DFT results

formula  case  method  remark  core-level Ru 3d5/2 binding energy (from the Fermi level, calibrated to one measured line) [eV]  core-level Ru 3d5/2 binding-energy shift (relative to the substrate's own line) [eV]  initial-state part of the Ru 3d5/2 shift (relative to the substrate's own line) [eV]  final-state (screening) part of the Ru 3d5/2 shift (relative to the substrate's own line) [eV]
Ru(0001) slab with an ordered (2×2) overlayer of O adatoms in threefold hcp positions (¼ monolayer)  surface Ru atom (bonded to 9 Ru, and to Cl of the adsorbate; 1.2 Å below the adsorbate-free surface's top heavy atom) beside intact adsorbed GaCl3, surface coverage 0.99 nm⁻²  r2SCAN ΔSCF on r2SCAN+rVV10 geometries  its lab check passed, but had no case like this; at best metastable, as a reacted form is lower  279.66  -0.34  -0.31  -0.03